Computed values

According to r²SCAN ΔSCF on r²SCAN+rVV10 geometries, a surface Hf atom (bonded to 4 O, and to 2 F of the adsorbate; 0.8 Å below the adsorbate-free surface's top heavy atom) beside intact adsorbed SiF4 on clean m-HfO2(001) (surface coverage 0.95 nm⁻²) (remark: its lab check passed, but had no case like this; the surface is metastable, as it has a lower form; at best metastable, as a reacted form is lower; a bond of the surface opens; less sure for a transition metal in a compound) has a core-level Hf 4f7/2 binding-energy shift (relative to the substrate's own line) of 0.43 eV, an initial-state part of the Hf 4f7/2 shift (relative to the substrate's own line) of 0.11 eV and a final-state (screening) part of the Hf 4f7/2 shift (relative to the substrate's own line) of 0.32 eV.